Computed values

We ran r2SCAN meta-GGA on lead bismuth oxybromide (Cmcm) and found that its density is 8.39 g/cm³, its energy above competing phases is -63 meV/atom and its cohesive energy is 3.76 eV/atom. When L12 TiPt3 is calculated with r2SCAN meta-GGA, the density is 17.44 g/cm³, the energy above competing phases is -80 meV/atom, the cohesive energy is 6.35 eV/atom and the states at Fermi level is 0.25 per eV per atom. We ran r2SCAN meta-GGA on Cu1 Fe2 Na1 S4 (Pc) and found that its density is 3.35 g/cm³ and its cohesive energy is 3.97 eV/atom. We ran rev-vdW-DF2 on As2 H3 I4 N1 (P1) and found that its density is 4.17 g/cm³. We ran r2SCAN+U on Ac4 Mn3 Ni1 O12 (R-3c) and found that its density is 8.88 g/cm³, its energy above competing phases is 1 meV/atom and its states at Fermi level is 0.07 per eV per atom. We ran r2SCAN meta-GGA on lithium rubidium molybdate (P63) and found that its density is 3.34 g/cm³, its energy above competing phases is 5 meV/atom and its cohesive energy is 5.07 eV/atom. We ran r2SCAN meta-GGA on F6 In1 Y1 (P-1) and found that its density is 5.24 g/cm³, its energy above competing phases is 45 meV/atom and its cohesive energy is 5.07 eV/atom. When Ag1 S1 Tl1 (Cmcm) is calculated with optB86b-vdW, the density is 7.49 g/cm³ and the energy above competing phases is 42 meV/atom. When Au1 La1 S2 (P63/mmc) is calculated with r2SCAN meta-GGA, the density is 5.33 g/cm³, the energy above competing phases is 92 meV/atom and the cohesive energy is 4.84 eV/atom. We ran r2SCAN meta-GGA on Cu2 La2 O5 (I41/amd) and found that its density is 5.85 g/cm³, its energy above competing phases is 339 meV/atom and its cohesive energy is 5.39 eV/atom. We ran DFT (PBE) on Bi2 Cs1 F7 (P63/mmc) and found that its density is 5.90 g/cm³, its energy above competing phases is 38 meV/atom and its cohesive energy is 3.88 eV/atom. When Heusler Co2TiAl (Fm-3m) is calculated with r2SCAN meta-GGA, the density is 6.49 g/cm³, the cohesive energy is 5.04 eV/atom and the states at Fermi level is 0.25 per eV per atom. When bismuth metasilicate (C2) (no spin) is calculated with r2SCAN meta-GGA, the density is 7.82 g/cm³ and the cohesive energy is 4.88 eV/atom. We ran DFT (PBE) on Hf1 Nb1 V4 (R-3m) and found that its density is 8.35 g/cm³, its energy above competing phases is 20 meV/atom, its cohesive energy is 5.83 eV/atom and its states at Fermi level is 2.18 per eV per atom. When MnCN2 (Pnnm) is calculated with r2SCAN meta-GGA, the density is 3.60 g/cm³, the energy above competing phases is 56 meV/atom and the cohesive energy is 5.36 eV/atom. When Mn2 Si6 Ti1 (C222) is calculated with r2SCAN meta-GGA, the density is 4.91 g/cm³ and the cohesive energy is 4.60 eV/atom.